Formula; Space group; System; Functional; Remark; Result
CaGe2O5; P-1; zinc replacing germanium (ZnGe) (site 3 of 3), 1 in 8; r2SCAN+D3(BJ); -; "total magnetic moment per cell 2 μ_B; largest atomic spin magnetic moment 0.452 μ_B"
zinc-blende beryllium selenide; F-43m; gold replacing beryllium (AuBe), 1 in 27; OFR2; doubtful; "total magnetic moment per cell 0.257 μ_B; largest atomic spin magnetic moment 0.053 μ_B"
LaCsTe2; R-3m; neutral vacancy on the lanthanum sublattice (VLa), 28-atom cell; r2SCAN+D3(BJ)-ATM; -; "total magnetic moment per cell 3 μ_B; largest atomic spin magnetic moment 0.344 μ_B"
Cd3STe2; P3m1; Bi substituting for S, 1 in 4; SCAN; doubtful; "total magnetic moment per cell 0.008 μ_B; largest atomic spin magnetic moment 0.001 μ_B"
Ga4Se3S; P-6m2; cadmium replacing gallium (CdGa) (site 2 of 4), 12.5% Cd; rVV10; doubtful; "total magnetic moment per cell 0.314 μ_B; largest atomic spin magnetic moment 0.125 μ_B"
copper iodide; -; neutral vacancy on the iodine sublattice (VI) in a sheet, 36-atom cell; DFT-PBEsol; doubtful: the moment doesn't fit the electron count, so bands are partly filled on this k-mesh; "total magnetic moment per cell 0.543 μ_B; largest atomic spin magnetic moment 0.046 μ_B"
AlCr; Pnma; neutral aluminum-on-chromium antisite (AlCr) (next to 10 Al and 4 Cr), 32-atom cell; DFT-PBEsol; doubtful: the moment doesn't fit the electron count, so bands are partly filled on this k-mesh; "total magnetic moment per cell 1.348 μ_B; largest atomic spin magnetic moment 0.944 μ_B"
MnGa2S2Se2; P1; In substituting for Ga (site 2 of 2), 1 in 10; DFT-r2SCAN; -; "total magnetic moment per cell 25 μ_B; largest atomic spin magnetic moment 4.376 μ_B"
tavorite-type FeSO4F; C2/c; cadmium replacing iron (CdFe), 1 in 4; DFT-r2SCAN; not the ground state; "total magnetic moment per cell 14 μ_B; largest atomic spin magnetic moment 4.057 μ_B"
cubic stannic oxide; Pa-3; manganese replacing tin (MnSn), 1 in 16; DFT-PBEsol; -; "total magnetic moment per cell 3 μ_B; largest atomic spin magnetic moment 2.586 μ_B"
Ga3InP2As2; P3m1; neutral vacancy on the gallium sublattice (VGa) (next to 3 As and 1 P), 32-atom cell; DFT-PBEsol; doubtful: the moment doesn't fit the electron count, so bands are partly filled on this k-mesh; "total magnetic moment per cell 0.889 μ_B; largest atomic spin magnetic moment 0.193 μ_B"
LiNbO3-type MgTiO3; R3c; Sr substituting for Ti, 1 in 8; PBEsol+U; -; "total magnetic moment per cell 2 μ_B; largest atomic spin magnetic moment 0.505 μ_B"
W2SSe2Te; P3m1; neutral vacancy on the tungsten sublattice (VW) (next to 3 Se and 3 Te), 24-atom cell; DFT (LDA); doubtful; total magnetic moment per cell 0.090 μ_B
AlVSc2O6; R3; tin replacing vanadium (Sn_V), 1 in 4; TASK; -; "total magnetic moment per cell 7 μ_B; largest atomic spin magnetic moment 2.184 μ_B"
Ga7AlTe4Se4; P3m1; Pb substituting for Ga (site 5 of 7), 1 in 21; MS1; doubtful; "total magnetic moment per cell 0.250 μ_B; largest atomic spin magnetic moment 0.033 μ_B"
boron monoselenide; -; carbon replacing boron (CB) in a sheet, 1 in 32; r2SCAN+D3(BJ)-ATM; -; "total magnetic moment per cell 1 μ_B; largest atomic spin magnetic moment 0.238 μ_B"
cotunnite hafnia; -; magnesium replacing hafnium (MgHf), 1 in 8; DFT-PBEsol; doubtful: the moment doesn't fit the electron count, so bands are partly filled on this k-mesh; "total magnetic moment per cell 1.603 μ_B; largest atomic spin magnetic moment 0.269 μ_B"
CrCaP2O7; P-1; neutral vacancy on the oxygen sublattice (VO) (site 2 of 7), 44-atom cell; DFT (LDA); not the ground state; "total magnetic moment per cell 16 μ_B; largest atomic spin magnetic moment 3.982 μ_B"
PdGeS2Se; C2/m; P substituting for S (2-fold site), 1 in 12; DFT-r2SCAN; -; "total magnetic moment per cell 1 μ_B; largest atomic spin magnetic moment 0.453 μ_B"
SnGaMgN3; Cc; neutral vacancy on the tin sublattice (VSn), 36-atom cell; DFT-PBEsol; -; "total magnetic moment per cell 3.942 μ_B; largest atomic spin magnetic moment 0.759 μ_B"
CdNa2SiSe4; I-4; bismuth replacing silicon (BiSi), 1 in 4; DFT-PBEsol; -; "total magnetic moment per cell 0.926 μ_B; largest atomic spin magnetic moment 0.114 μ_B"
β-lithium orthotantalate; -; palladium replacing lithium (PdLi) (site 1 of 3), 1 in 12; DFT-PBEsol; -; "total magnetic moment per cell 1 μ_B; largest atomic spin magnetic moment 0.658 μ_B"
Ba6Sr2Pd; Fm-3m; neutral Sr vacancy, 36-atom cell; DFT-r2SCAN; doubtful: the moment doesn't fit the electron count, so bands are partly filled on this k-mesh; "total magnetic moment per cell 3.743 μ_B; largest atomic spin magnetic moment 0.123 μ_B"
CrCsSe2; R-3m; chlorine replacing selenium (ClSe), 1 in 14; DFT-r2SCAN; -; "total magnetic moment per cell 22 μ_B; largest atomic spin magnetic moment 3.369 μ_B"